Calculated properties

Task: estimate the HSE06 result for Mg at an interstitial site in γ-InSe (R3m, rhombohedral).
Answer: Mg–Se nearest-neighbour bond length for charge +2 2.76 Å

Q: What does LAK on r2SCAN geometries give for a Zn atom (bonded to 4 O; 3.75 Å from the defect) at an O vacancy holding one H (charge +1; as H on metal; the missing O was bonded to 3 In; nearest metals In at 1.8 Å, In at 2.1 Å, In at 3.5 Å, In at 3.6 Å and In at 3.6 Å) in amorphous In-Zn oxide (In:Zn = 2:1) (remark: such values missed their lab check; a learned potential made the glass; includes a lasting rearrangement of the glass)?
A: The ⁶⁷Zn quadrupolar coupling constant C_Q is 18.8 MHz.

Task: estimate the harmonic transition-state theory on rev-vdW-DF2 result for scission of a ring bond in cyclo[C(CC)CHCH(O)CHCH]*, yielding CHCHCH(O)CHCCC*, on Ru(10-11) (remark: this method missed its lab check on barriers).
Answer: log₁₀ of the forward rate constant k_f (s⁻¹) at 200 °C 2.6, log₁₀ of the forward rate constant k_f (s⁻¹) at 300 °C 4.6, log₁₀ of the forward rate constant k_f (s⁻¹) at 400 °C 5.9 and base-10 logarithm of the reverse reaction rate constant in s⁻¹ at 300 °C 6.9

Task: estimate the DD-r2SCAN result for H at an interstitial site in 4H-SiC (P6_3mc, hexagonal) (total magnetic moment 0 μB for q = +1 and 1 μB for q = 0) (remark: one charge is never the lowest (negative U); one vibration describes it poorly; from an extrapolated curve; such barriers missed their lab check, and real ones can be far lower).
Answer: classical thermal barrier for electron capture from the 1D configuration-coordinate model, starting charge state +1 0.13 eV, Marcus activation energy for electron capture by the defect in charge state +1 0.14 eV and Marcus barrier for hole capture in charge state 0 0.01 eV

Q: What does LDA on r2SCAN+rVV10 geometries give for an antipolar Pbca Hf0.5Zr0.5O2 (100) slab in vacuum (6 cation layers) (-3% equibiaxial strain, adsorbate-free, plane-by-plane Hf/Zr alternation, hkl relative to a 10.0 × 5.2 × 5.1 Å cell) (remark: not checked against measurements; it may have no barrier to the lower form; only metastable)?
A: The γ_surf (mean of both faces, relative to the equally strained crystal) is 2.25 J/m², the total energy referenced to the zero-strain bulk monoclinic phase (space group P21/c) is 645.5 meV per cation and the magnitude of the vacuum-level offset between the two faces is 0.02 eV.

Q: What does PBE0-D3(BJ)//ωB97X-D3(BJ) give for the gas-phase dissociation SeHEt → SeEt + H (remark: not checked against measurements)?
A: The BDE(0 K) is 3.12 eV.

Q: What does scalar-relativistic Hartree-Fock give for the phosphorus–antimony neutral-atom pair in isolation (lowest state found, E(AB) − E(A) − E(B)) (remark: not checked against measurements; the basis may hold a barely bound electron too tightly)?
A: The V(r = 0.4 Å) is 2644.9 eV.

Task: estimate the a collision-limit estimate on PBE0-D3(BJ) result for the gas-phase reaction Mo(cod)(CO)4 → Mo(cod)(CO)3 + CO (cod: 1,5-cyclooctadiene) (remark: not checked against measurements).
Answer: log₁₀ of the upper-bound high-pressure-limit rate coefficient in s⁻¹ at 200 °C 0.8, log₁₀ of the upper-bound high-pressure-limit rate coefficient in s⁻¹ at 300 °C 3.9 and log₁₀ of the upper-bound high-pressure-limit rate coefficient in s⁻¹ at 400 °C 6.0